Calculations on cleavage fracture on a (111) plane decorated with In_Cu substitutional defects in Cu in Fm3̄m (In coverage 6.03 atoms nm⁻² or 1 per 3 primitive 1×1 cells, no net cell charge, cleavage through a 2.06 Å interlayer gap) with PBEsol on rescaled r²SCAN geometries (remark: not checked against measurements) yield a change in the rigid work of separation per In atom (from the pure crystal's) of -0.90 eV, a peak traction (in rigid separation, estimated at r2SCAN's peak opening) of 17.9 GPa and a relative change in the peak traction (from the pure crystal's, estimated at r2SCAN's peak opening) of -24.5 %. Calculations on the gas-phase ligand-exchange reaction RhCl(CO)₂ + GeH₄ → RhH(CO)₂ + GeH₃Cl with transition-state theory with Eckart tunneling on CCSD(T)//ωB97X-D3(BJ) (remark: not checked against measurements; overstated, as the saddle lies below the reactants; its basis overbinds saddles with such heavy atoms, so the barrier is probably too low) yield a log10 of the rate constant in cm³ molecule⁻¹ s⁻¹ (100 °C, high-pressure limit) of -11.3, a log10 of the rate constant in cm³ molecule⁻¹ s⁻¹ (200 °C, high-pressure limit) of -10.9, a log10 of the rate constant in cm³ molecule⁻¹ s⁻¹ (300 °C, high-pressure limit) of -11.1 and a log10 of the rate constant in cm³ molecule⁻¹ s⁻¹ (400 °C, high-pressure limit) of -11.3. Calculations on the reaction Al(hfac)3* → Al vacancy + Al(hfac)3(g) at a top Al atom (originally bonded to 6 F) on (011̄2) surface of α-AlF₃ at its hexacoordinate site (simulation cell with a 1.92 nm² cross-section parallel to the surface) with ωB97M-V//r²SCAN+rVV10 (remark: not checked against measurements; a state may be metastable) yield a desorption energy of the etch product of 3.62 eV. With RPBE//r²SCAN+rVV10, we obtain for the etch step *GaBr + HBr(g) → *GaBr-Br + H (on 1 As), where Br is shared with Ga (HBr splitting its H-Br bond; once the site has reacted with 1 HBr) on clean (110) facet of In₀.₅Ga₀.₅As (computational cell spanning 1.46 nm² in the surface plane) (remark: not checked against measurements; a barrierless path may exist; a higher saddle may lie on the way; the alloy is an ordered stand-in; the molecule first splits at other atoms; the saddle covers only a later part of the step) an activation barrier (from the start of the path) of 0.69 eV and a transition-state energy (relative to the separated reactants) of -0.10 eV. Calculations on antipolar orthorhombic (Pbca) Hf₀.₇₅Zr₀.₂₅O₂ doped with 3.12 cat.% Ti (zero stress, one Hf₂₃Zr₈TiO₆₄ special quasirandom structure (SQS)) with DFT (PBEsol) (remark: not checked against measurements) yield a shortest edge of the pseudocubic cell of 4.989 Å, a middle edge of the pseudocubic cell of 5.045 Å and a longest edge of the pseudocubic cell of 5.218 Å. With PBEsol ΔSCF on r²SCAN+rVV10 geometries, we obtain for a surface Si atom (bonded to Si and 2 Ge, and to F of the adsorbate; 0.5 Å below the adsorbate-free surface's top heavy atom; one of 2 alike) beside reacted ClF3 (split into Cl (on Ge) and 3 × F (on Si)) on bare Si0.5Ge0.5(100), with buckled dimers (p(2×2)) (coverage 0.82 per nm²) (remark: one random arrangement of the alloy; other products may be lower) a core-level Si 2p3/2 binding energy (from the vacuum level of the adsorbate-free surface, calibrated to one measured line) of 105.25 eV and a core-level Si 2p3/2 binding-energy shift (relative to the substrate's own line) of 0.96 eV. With RPBE//rev-vdW-DF2, we obtain for the elementary step cyclo[C(CHC)CH(O)CHCHCH]* + O* -> cyclo[C(CHC)CH(O)CHCCH]* + OH* on the Rh(100) surface (remark: not checked against measurements) a reaction energy (each species adsorbed separately) of 0.51 eV. Calculations on the reaction O-H* + Al(OMe)3 → O-Al(OMe)2* + MeOH (first ligand exchange) on (101)-oriented alpha-cristobalite SiO₂ with a silanol number of 4.9 OH/nm2 (all single silanols) (calculated in a cell of 1.63 square nanometers) with r²SCAN+rVV10 yield a highest occupied level of the slab (before the step, relative to vacuum) of -8.31 eV, a lowest unoccupied level of the slab (before the step, relative to vacuum) of -1.59 eV and a change in the cell's outward dipole (at the transition state, from the surface before the step) of 0.34 e Å. Calculations on the band of the antisymmetric Hf-N stretch of NH2 bonded to Hf (mixed with the torsion of NH2 bonded to Al; wag of NH2 bonded to Al; one mode per cell) at the reacting site after the step N-H* + N-Hf(NH2)3* → (N)2Hf(NH2)2* + NH3 (earlier: HfCl4 binds at N-H and loses Cl as HCl, then NH3 replaces the grafted group's Cl with NH2, releasing HCl (three times)) on AlN(10-10), with one NH2 on each top Al and one H on each top N (0.9 nm² cell) with r²SCAN+rVV10 (remark: the product may have lower forms) yield a harmonic wavenumber of 587 cm-1. With HSE06 on r²SCAN geometries, we obtain for an O atom (bonded to 1 In and 3 Zn at 1.96 to 2.11 Å) in amorphous In-Ga-Zn oxide (In:Ga:Zn = 5:1:3) (defect-free, quenched sample 6) (remark: such values missed their lab check; a learned potential made the glass) a quadrupole coupling C_Q of ¹⁷O of 2.58 MHz. Calculations on a surface O atom (bonded to H and 2 Hf; donating an H bond to O; 0.5 Å below the adsorbate-free surface's top heavy atom) beside reacted acetic acid (split into C2H3O2 (on Hf) and H (on O)) on bare a-HfO₂ (adsorbed at a surface density of 0.84 × 10¹⁴ per cm²) with HSE06 ΔSCF on r²SCAN+rVV10 geometries (remark: its lab check passed, but had no case like this; one small patch, and a learned potential made the glass; other products may be lower) yield a core-level O 1s binding energy (from the vacuum level of the adsorbate-free surface, calibrated to one measured line) of 536.39 eV and a core-level O 1s binding-energy shift (relative to the substrate's own line) of 0.77 eV. Calculations on interstitial F transport along the Σ5 (310)[001] symmetric tilt grain boundary of CsCl-prototype NiAl with DFT (PBEsol) (remark: not checked against measurements; a path might leave an antisite behind) yield a migration barrier (along [1-30]) of 1.39 eV, a migration barrier in the easiest direction minus the bulk's of 0.46 eV and a migration barrier in the easiest direction minus the bulk's, plus the segregation energy of -1.72 eV.